According to DFT-LDA, Ti2Ni intermetallic [Cmcm] has an average DOS within approximately ±0.4 eV of the Fermi level of 1.140 states/eV per atom.
At the DFT (PBEsol) level, Cu2InFeSe4 [I-42m] shows a mean atomic volume of 22.1 A^3/atom.
According to DFT (r2SCAN), the neutral Ni vacancy (V(Ni)) (7-fold site) in SrCaNi4Sn2 intermetallic [P-6m2] (32-site supercell) has a mean outward relaxation of the nearest neighbours around the defect of -0.015 Å and a maximum displacement of a host atom from its unrelaxed position of 0.130 Å.
At the r²SCAN+SOC level, neutral H at an interstitial site (H(i)) in VWPt6 intermetallic [P-6m2] (24-site supercell) shows an average DOS within approximately ±0.4 eV of the Fermi level of 0.697 states/eV per atom.
At the DFT (r2SCAN) level, La4AlInO (lanthanum aluminum indium oxide) [I4mm] shows a B_0 of 54 GPa.
At the DD-r²SCANH level, La3YO6 (lanthanum yttrium oxide) [R-3] shows a calculated largest spacing between adjacent energy levels near the Fermi level of 6.372 eV and a calculated gap between the highest occupied and lowest unoccupied levels of 6.372 eV.
At the r²SCAN+rVV10 level, Hf2PtSe4Te2 [Cm] shows a mean atomic volume of 25.9 A^3/atom.
According to DFT (r2SCAN), Ni incorporated on the Fe sublattice (Ni(Fe)) in Sr2FeGa3 intermetallic [P63/mmc] (sublattice concentration 1/6) (remark: not the ground state) has an average DOS within approximately ±0.4 eV of the Fermi level of 0.476 states/eV per atom, a spin polarization near the Fermi level of -17.90 %, a net spin magnetic moment per cell of 13.43 Bohr magnetons and a maximum atom-resolved spin moment of 3.054 Bohr magnetons.